First-principles data

[HSE06] an N dangling bond (backed by two Si and one Ga) near the interface of Si3N4 on the polar faces of GaN, 1.5 Å into the amorphous Si3N4 from interface 1, the Ga face, (0001), of GaN against Si3N4, total charge 0, reaction: N• + H2 → N-H + H (remark: one path at one site in one model; the bonds that change differ from those named; the released atom ends up bonded, not free; not checked against measurements): energy of the final state relative to the neutral dangling bond alone and H2 in the gas = -0.90 eV, reaction energy from separated reactants to separated products = -0.43 eV
[r²SCAN+rVV10] an N dangling bond (backed by three Ga) near the interface of SiO2 on GaN(1-100), 0.8 Å into the GaN from interface 1, total charge 0, reaction: N• + H2 → N-H + H (remark: one path at one site in one model; the products have a lower arrangement; not checked against measurements): energy of the final state relative to the neutral dangling bond alone and H2 in the gas = -0.32 eV
[LC-ωPBE] an N dangling bond (backed by three Ga) near the interface of Al2SiO5 on GaN(0001), 1.1 Å into the GaN from interface 2, the N face, (000-1), of GaN against Al2SiO5, total charge 0, reaction: N• + H2 → N-H + H (remark: one path at one site in one model; the released atom ends up bonded, not free; not checked against measurements): energy of the final state relative to the neutral dangling bond alone and H2 in the gas = -0.26 eV, reaction energy from separated reactants to separated products = -0.42 eV
[r²SCAN+rVV10] dangling orbital on indium coordinated by two As and one O in the vicinity of the interface that HfO2 forms with the In-terminated (001) surface of InAs, 0.3 Å into the InAs from interface 1, the upper cation-terminated (001) face of InAs against HfO2, total charge 0, reaction: In• + H2 → In-H + H (remark: one path at one site in one model; the released atom ends up bonded, not free; an end point may not be fully relaxed; the path dips below its end; not checked against measurements): energy of the final state relative to the neutral dangling bond alone and H2 in the gas = 1.20 eV
[r2SCAN] C dangling bond back-bonded to three Si atoms near the Al2O3/4H-SiC(0001) interface, 1.0 Å into the 4H-SiC from interface 2, the C face, (000-1), of 4H-SiC against Al2O3, total charge 0, reaction: among the atoms of C• + H2, a step that breaks C-H and Al-H and forms C-H, Al-H and Al-H (remark: one path at one site in one model; an end point may not be fully relaxed; the same calculation in HSE06 missed its lab check): energy of the final state relative to the neutral dangling bond alone and H2 in the gas = 0.75 eV, reaction energy from separated reactants to separated products = 0.51 eV
[r2SCAN] Ge-centred dangling bond with O₂Ge back-bonds near the interface of GeO2 on Ge(001), model #2, 1.1 Å into the amorphous GeO2 from interface 1, total charge 0, reaction: Ge• + H2 → Ge-H + H (remark: one path at one site in one model; the products have a lower arrangement; not checked against measurements): energy of the final state relative to the neutral dangling bond alone and H2 in the gas = 1.35 eV
[HSE06] Ge dangling bond with two Ge and one O back bonds near the Ge(001)/Al2O3 interface, 0.3 Å into the Ge from interface 2, the lower (001) face of Ge against Al2O3, total charge 0, reaction: Ge• + H2 → Ge-H + H (remark: one path at one site in one model; the released atom ends up bonded, not free; an end point may not be fully relaxed; not checked against measurements): energy of the final state relative to the neutral dangling bond alone and H2 in the gas = 0.59 eV, reaction energy from separated reactants to separated products = 1.65 eV
[r²SCAN+rVV10] a Ga dangling bond (backed by two As and one O) near the interface of Al2O3 on cation-terminated In0.5Ga0.5As(001), 0.5 Å into the In0.5Ga0.5As from interface 2, the lower cation-terminated (001) face of In0.5Ga0.5As against Al2O3, total charge 0, reaction: Ga• + H2 → Ga-H + H (remark: one path at one site in one model; the released atom ends up bonded, not free; the end is hardly a minimum; not checked against measurements): energy of the final state relative to the neutral dangling bond alone and H2 in the gas = 0.86 eV